First-principles data

Crystal & Space group & System & Theory & Remark & E$_f$ [eV per atom] & experimental value \\
\hline
cubic SrF2 & Fm-3m & - & GGA-PBE & - & -3.98 & formation enthalpy = -1218 kJ/mol (298 K) \\
CHfN$_2$Nb$_2$ & P3m1 & - & r²SCAN & - & -1.25 & - \\
BaGeO3 & Amm2 & - & GGA-PBE & - & -2.02 & - \\
Ag$_2$Al$_2$Co & R-3m & FM spin arrangement & WC & doubtful: it includes the strain energy of another functional's geometry & -0.13 & - \\